Calculated properties

We ran DFT (PBEsol) on Sn₅GeS₂Se₂Te₂ (Cm) and found that its mean distance from Ge to its 3 nearest neighbours is 2.687 Å and its mean distance from Sn to its 3 nearest neighbours is 2.900 Å.

We ran r2SCAN+rVV10 on SnGe3Se4 (Cm) and found that its mean distance from Ge to its 3 nearest neighbours is 2.570 Å and its mean distance from Sn to its 3 nearest neighbours is 2.730 Å.

When Zn₄Ca₄Si₃Ge (Imm2) is calculated with r2SCAN meta-GGA, the mean distance from Ge to its 3 nearest neighbours is 2.451 Å.